Simulation summary

GGA-PBEsol predicts that Mo3Ru6Co (P3m1) (-0.75% biaxial strain in the (0001) plane) has a mean atomic volume of 14 Å3/atom.
PET-OMAD-S (machine-learned potential) predicts that ordered Sn$_{0.375}$Ge$_{0.375}$Si$_{0.25}$ (Pmm2, no. 25) (under uniaxial strain of -1% in the [010] direction) has a mean atomic volume of 26 Å3/atom.